Calculated properties

Compound; System; Method; Remark; Nuclear quadrupole interaction constant C_Q(¹¹⁵In) [MHz]; Quadrupolar asymmetry
InGaZnO4 (amorphous, low density, 5.24 g/cm³); "In atom (with a share of the trapped electrons; neighbours O at 2.13, 2.22 and 2.32 Å; nearest metal Zn at 2.65 Å; 1.7 Å from the defect) at an O vacancy (charge 0; the missing O was bonded to 1 In and 2 Zn; nearest metals In at 1.7 Å, Zn at 1.7 Å, Zn at 2.9 Å, Ga at 3.1 Å and Ga at 3.3 Å)"; DFT-r2SCAN; "such values missed their lab check, which had only other elements; a learned potential made the glass; the sign means little, as η is near 1"; -435; 0.96